First-principles data

1. copper aluminum vanadium nitride (CuAl2VN4) (I-42m): r2SCAN calculated Eg^dir 1.18 eV
2. potassium bismuth oxide (K3BiO3) (I-43m): r2SCAN calculated Eg^dir 3.38 eV